Computed values

* MoAs (P63/mmc, no. 194), point defect Sb_Mo (site 2 of 2), 1 in 16: DFT-PBEsol (remark: doubtful) substitution energy 3.65 eV